Calculated properties

Crystal  Space group  System  Theory  Computed minimum vertical band gap [eV]
cubic Na3PSe4  I-43m, cubic  -  DFT-LDA  0.824
monoclinic MgAgInTe3  Cm, monoclinic  cell parameters taken from MgAgGaTe3  HSE03  1.208